Computed values

We ran RPBE on the Y adatom on Al-terminated D019 Al3Y(10-11) (ideal cut, lowest-energy termination) (remark: the same calculation in r2SCAN missed its lab check on pure metals' adatoms; its lowest form is Y on Al's site plus Al adatom; a lower path may exist; this ideal face wouldn't be stable in equilibrium) and found that its Em (⊥ [010]) is 1.20 eV, its Ea of diffusion ⊥ [010], formation energy included, stoichiometric crystal at 300 °C is 2.46 eV and its migration energy barrier Em across [010] with respect to the path's lowest metastable configuration is 0.86 eV.
When Mg migration by the vacancy mechanism in NiSi [Pnma] (on Si's site, paired with a vacancy of Si, axes b < a < c) is calculated with PBEsol on r2SCAN geometries (remark: not checked against measurements; an upper bound; activation energies built on it missed their lab check), the activation energy for migration in the [010] direction is 1.49 eV, the upper bound on the migration barrier for three-dimensional diffusion is 1.95 eV and the peak energy of the highest impurity–vacancy exchange step, measured from the most strongly bound impurity–vacancy pair is 0.34 eV.
We ran RPBE on r2SCAN geometries on vacancy-mediated migration of silver in CNTi2 [#141] (ordered alloy, substitutional on the Ti site, paired with a Ti vacancy) (remark: not checked against measurements; activation energies built on it missed their lab check) and found that its barrier to migration parallel to the (001) plane is 4.56 eV, its upper bound on the migration barrier for three-dimensional diffusion is 4.79 eV and its peak energy of the highest impurity–vacancy exchange step, measured from the most strongly bound impurity–vacancy pair is 3.22 eV.
We ran GGA-PBEsol on fluorine diffusing interstitially in CaF2-type NiSi2 (path: the lowest for long-range travel) (remark: not checked against measurements) and found that its migration barrier Em is 1.19 eV, its activation volume for migration (positive when the barrier increases with pressure) is 7.5 Å3, its minimum ∂Em/∂ε_biax over orientations, (001) plane, tensile strain positive is -108 meV/%, its highest slope of migration energy vs. tensile biaxial strain in the (001) plane among hop orientations is -10 meV/%, its min. dE_m/dε over orientations (uniaxial stress ∥ [100], tensile ε > 0) is -32 meV/% and its maximum strain derivative of the migration barrier over orientations, uniaxial stress along [100] (tensile strain positive) is 25 meV/%.